Calculated properties

r²SCAN predicts that the (112) surface of CoRhSi in Pnma has a specific surface energy of 2.06 J m-2. r²SCAN+U gives a (01-11) slab of FeMoF6 (iron molybdenum fluoride) in #164 (remark: may be polar) a specific surface energy of 0.71 J m-2. r²SCAN predicts that a (01-12) slab of intermetallic Nb4V3Mn11 in #164 has a specific surface energy of 2.42 J m-2. r²SCAN predicts that a (1 0 -1) slab of Mn2IrPtAlSi in #11 has a specific surface energy of 1.61 J m-2. r²SCAN predicts that the (01-15) surface of HfW4C5 in R3m has a specific surface energy of 3.29 J m-2. r²SCAN gives a (3 1 0) slab of Na2GeS3 in #36 (remark: perhaps lowered by a distortion) a specific surface energy of 0.33 J m-2. r²SCAN+rVV10 predicts that the (101) surface of Rb2SCl4 in I4/mmm has a specific surface energy of 0.16 J m-2. r²SCAN+U gives a (0 1 0) slab of NiFe2O4 (nickel iron oxide) in #51 (remark: may be polar) a specific surface energy of 1.78 J m-2. r²SCAN gives the (31-1) surface of Ca3YAlTi3O12 in Pc a specific surface energy of 1.38 J m-2. r²SCAN gives a (0 0 1) slab of intermetallic Cs35Au36 in #25 a specific surface energy of 0.11 J m-2. r²SCAN gives a (3 3 2) slab of Pa3N4 (protactinium nitride) in #220 a specific surface energy of 1.25 J m-2. r²SCAN predicts that a (3 3 1) slab of intermetallic NiGaAl in #216 (ISPIN = 1) has a specific surface energy of 1.54 J m-2.